First-principles data

Q: What does EAM (force field) give for TiCuAl4 [P4/nmm, no. 129] (remark: doubtful: it relaxed to a cell whose proportions differ from the given one's by over 8%)?
A: The lowest optical phonon at the zone centre (negative if imaginary) is 40.44 cm⁻¹.